| crystal | symmetry | case | functional | result |
|---|---|---|---|---|
| Y2N | R-3m | partner: Cu(001) | r²SCAN+rVV10 | work of adhesion to Cu(001) (r2SCAN+rVV10) 2.98 J/m^2; r2SCAN+rVV10 wetting ratio with Cu(001) 0.73; γ_int with Cu(001) (r²SCAN+rVV10) 0.15 J/m^2 |
| Y5Zr3N8 | R-3m | - | r²SCAN+rVV10 | work of adhesion to Cu(001) (r2SCAN+rVV10) 2.01 J/m^2 |
| Y6Al2N | Fm-3m | - | r²SCAN+rVV10 | work of adhesion to Cu(001) (r2SCAN+rVV10) 3.02 J/m^2 |
| LiTiAl6 | P4/mmm | - | r²SCAN+rVV10 | work of adhesion to Cu(001) (r2SCAN+rVV10) 3.28 J/m^2; r2SCAN+rVV10 wetting ratio with Cu(001) 0.802 |
| YPdAl4Ge2 | R-3m | partner: Cu(001), face: (0 0 1) | r²SCAN+rVV10 | work of adhesion to Cu(001) (r2SCAN+rVV10) 2.71 J/m^2; r2SCAN+rVV10 wetting ratio with Cu(001) 0.663 |
| Y4TaN5 | I4 | - | r²SCAN+rVV10 | work of adhesion to Cu(001) (r2SCAN+rVV10) 2.00 J/m^2; r2SCAN+rVV10 wetting ratio with Cu(001) 0.49 |